Li2Pd2H (P4/mmm) | DFT (PBEsol) | net spin moment 0.00 μB/atom